DFT results

We ran r2SCAN meta-GGA on an O vacancy with added F near the interface of amorphous SiO2 on amorphous InGaZnO4 (model 2) (0.5 Å into the amorphous InGaZnO4 from interface 2) (remark: one site in one model; the defect moves or rebonds away from this site; a lower structure may be missing; not checked against measurements) and found that its binding energy (positive if bound) relative to interstitial F 5.4 Å into the amorphous SiO2, Fermi level at the VBM of amorphous InGaZnO4 is 1.70 eV, its F dissociation energy to interstitial F 5.4 Å into a-SiO2, E_F at mid-gap of a-InGaZnO4 is 2.46 eV and its binding energy (positive if bound) relative to interstitial F 5.4 Å into the amorphous SiO2, Fermi level at the CBM of amorphous InGaZnO4 is 2.90 eV.